DFT results

## alpha-Al2O3 (R-3c), Zn substitutional on Al neighboring a C substitutional on Al, charge -1, spin 1/2, about C1 symmetry, nucleus: Al with 6 O at 1.75 to 2.06 Å, 3.1 Å from the atom with the most spin
DFT-HSE06 results
e²qQ/h of ²⁷Al: -7.92 MHz
electric field gradient asymmetry parameter: 0.67
net spin within the atom's Voronoi cell: 0.009 electrons
s contribution to the site's PAW-sphere spin magnetisation: 0.002 electrons
integrated p spin density inside the atomic PAW sphere: 0.003 electrons
integrated d spin density inside the atomic PAW sphere: 0.001 electrons

## wurtzite AlN (P63mc), Be on Al's site next to Ti on Al's site, charge -1, spin 1/2, about Cs symmetry, nucleus: Al with 4 N at 1.87 to 1.92 Å, 3.26 Å from the atom with the most spin, mean of 2 alike
PBEsol on HSE06 geometries results
remark: the sign means little, as η is near 1
e²qQ/h of ²⁷Al: 3.08 MHz